DFT results

compound, symmetry, system, theory, result, experiment
rhombohedral ordered Fe2Se1.5S1.5, "R32, No. 155", -, PBEsol, density of states N(E) averaged over approximately EF ± 0.4 eV 0.824 states/eV per atom; spin polarisation near the Fermi level -23.54 %; highest spin moment of any atom 0.649 Bohr magnetons, -
tetragonal Ti2TaSn, "P4_2/mmc, No. 131", "neutral antisite Ta on the Sn sublattice, simulation box of 32 atoms", r2SCAN, density of states N(E) averaged over approximately EF ± 0.4 eV 1.186 states/eV per atom, -
tetragonal CoNi, "I4_1/amd, No. 141", -, PBEsol, density of states N(E) averaged over approximately EF ± 0.4 eV 1.149 states/eV per atom; spin polarisation near the Fermi level -68.07 %; highest spin moment of any atom 1.708 Bohr magnetons, "CoNi (Fm-3m): ordered moment = 1.8 μB (for Co, neutron diffraction)"
rutile VO2, -, "substitutional Br on the O site, 1 of 16 replaced", LDA, density of states N(E) averaged over approximately EF ± 0.4 eV 0.509 states/eV per atom; spin polarisation near the Fermi level 68.43 %; net spin magnetization integrated over the cell 8.682 Bohr magnetons; highest spin moment of any atom 1.277 Bohr magnetons, -